Computed values

[revPBE] ordered W0.5Mo0.5Si2 in No. 11: density of states within about 0.4 eV of the Fermi level = 0.120 states/eV per atom
[GGA-PBEsol] Pt3Ag in No. 65, neutral silver monovacancy (VAg), 32-atom supercell at +0.5% (110) epitaxial strain: density of states within about 0.4 eV of the Fermi level = 0.907 states/eV per atom